{"compound": "amorphous La79Si21 oxynitride with 41% N", "method": "DFT-r2SCAN", "remark": "a learned potential made the glass", "static dielectric constant": 25.391}
{"compound": "Ge50Te19Se31 glass", "method": "r2SCAN+rVV10", "remark": "a learned potential made the glass", "mean Born charge (Ge) [e]": 2.10, "mean Born charge (Se) [e]": -2.22, "mean Born charge (Te) [e]": -1.89}
{"compound": "SiO0.068N1.288 glass", "method": "r2SCAN+rVV10", "remark": "a learned potential made the glass; this method failed its lab check; its conductivities tend to be low", "Allen-Feldman thermal conductivity at 300 K [W/(m K)]": 1.49, "thermal diffusivity at 300 K [mm²/s]": 0.716}
{"compound": "amorphous SrTiO3", "system": "Sr vacancy, mean over sites", "method": "DFT-HSE06", "remark": "this method missed its lab check; a learned potential made the glass", "vertical level above valence band (charge -1 to -2) [eV]": 3.28, "vertical level below conduction band (charge -1 to -2) [eV]": 1.53}